RPBE on rescaled r2SCAN geometries predicts that a self-supporting film (orientation (110), thickness 0.41 nm) of ruthenium monosilicide (RuSi) (space group Pm-3m) ([1-10] transport, 2 ML slab, 300 K) (remark: not checked against measurements) has a ballistic conductance per width (Fermi level shifted by -0.2 eV) of 6.05 G₀/nm, a ballistic conductance per width (Fermi level shifted by -0.1 eV) of 5.45 G₀/nm, a ballistic conductance per width (Fermi level shifted by +0.1 eV) of 5.22 G₀/nm and a ballistic conductance per width (Fermi level shifted by +0.2 eV) of 5.49 G₀/nm.
HISS gives a V_O–2F complex near the a-SiO2/a-InGaZnO4 interface in model 2 (within non-crystalline InGaZnO4, 0.5 Å from interface no. 1) (remark: one site in one model; includes a wider rearrangement of the stack; a lower structure may be missing; not checked against measurements) a passivation reaction energy (negative if exothermic) exchanging atoms with F2 molecules (Fermi level at mid-gap of amorphous InGaZnO4) of -6.23 eV and a passivation reaction energy (negative if exothermic) from 2 HF, releasing H2 (Fermi level at mid-gap of amorphous InGaZnO4) of -0.15 eV.